Q: What does a mean-field microkinetic model on r²SCAN+rVV10//rev-vdW-DF2 (worse than guessing on published processes) give for thermal ALD of Ir on Ir(111) using Ir(Me-amd)(CO)$_2$ and SiH(CH$_3$)$_3$ (doses: 10 Pa for 2 s then 100 Pa for 10 s, with 5 s purges, Me-amd: N,N'-dimethylacetamidinate) (remark: this model missed its lab check; the model has no sink for the precursor's carbon, so any that stays limits growth; unlimited, CVD-like growth from an endless supply of gas, with solid C favoured; not yet steady)?
A: The net areal density of Ir atoms added per cycle at 300 °C is 0.76 atoms/nm².